Task: estimate the PBE0-D3(BJ) result for gaseous SnCl3(NHMe).
Answer: shortest Sn-Cl distance, centre to ligand 2.299 Å, largest Sn-Cl separation between central Sn and a ligand Cl 2.316 Å, R(Sn-N), central atom-ligand 1.993 Å, q_IAO of the central Sn 1.36 e and q_Bader(Sn), central atom 2.09 e

Task: estimate the scalar-relativistic Hartree-Fock result for an isolated pair of neutral Cl and Nb atoms (lowest electronic state found, spin-unrestricted) (remark: unlike r2SCAN's).
Answer: 2M_S at R = 0.4 Å 2, 2M_S at R = 0.45 Å 2, 2M_S at R = 0.5 Å 2, 2M_S at R = 1 Å 2, 2M_S at R = 1.1 Å 6 and 2M_S at R = 1.3 Å 4

Task: estimate the r2SCAN ΔSCF on r2SCAN+rVV10 geometries result for a C atom (bonded to 2 C and O, and to Si of the surface) of intact adsorbed acetylacetone (enol) on bare, unpassivated NiSi(010) (space group No. 62, Pnma setting, b shortest) (coverage = 0.89/nm2) (remark: its lab check passed, but had no case like this; the thin slab distorts; the surface is metastable, as it has a lower form).
Answer: C 1s core-level binding energy (CLBE, Fermi-level reference, aligned to one measured peak) 286.10 eV

Q: What does harmonic transition-state theory on RPBE//rev-vdW-DF2 give for SiClF2_ads → SiClF_ads + F_ads on silicon-terminated Mo5Si3(110)?
A: The decadic logarithm of the forward rate coefficient in s⁻¹ at 200 °C is 7.8, the decadic logarithm of the forward rate coefficient in s⁻¹ at 300 °C is 8.7, the decadic logarithm of the forward rate coefficient in s⁻¹ at 400 °C is 9.3 and the log10 of the backward rate constant in site⁻¹ s⁻¹ at 300 °C and unit coverages is 8.0.

Q: What does ωB97M-V//ωB97X-D3(BJ) give for the gas-phase dissociation SiMe2Cl⁺ → SiMe2 + Cl⁺ (remark: not checked against measurements)?
A: The dissociation energy at 0 K is 10.11 eV.

Task: estimate the LDA result for polar orthorhombic (Pca21) ZrO2 with Ba on 6.25% of the cation sites and compensating vacancies on 3.12% of the O sites ((111) film at +2% biaxial strain, one quasi-random Zr30Ba2O62 cell) (remark: not checked against measurements; the polar phase is strongly distorted).
Answer: mean static relative permittivity at constant strain 30.7, ε_zz^S (static, z along the film normal) 29.6, one third of the trace of the optical dielectric tensor 5.40, low-frequency dielectric constant along [100], the long axis, at constant strain 24.6, b-axis static k value at fixed strain 29.8 and clamped static relative permittivity along the polar axis c 37.9

Q: What does r2SCAN give for the V_Os–H complex in OsAl (#221) (1 Os and 4 Al around the hydrogen atom)?
A: The q_Bader(H) is -0.42 e and the Bader atomic volume of hydrogen is 5.6 Å3.

Task: estimate the ωB97X-D3(BJ) result for the transition state of the gas-phase reaction Al(CH3CH(CH3)O)(CH3)2 + cyclo[OSiH2OSiH2OSiH2] → Al(OSiH2OSiH2OSiH2OCH(CH3)2)(CH3)2 (singlet path, step 2 of 2; second reactant: a molecular model of a siloxane ring of three Si; surface modeled: silica).
Answer: magnitude of the imaginary vibrational frequency 80 1/cm and total Hirshfeld charge of the reactant 1 fragment 0.10 e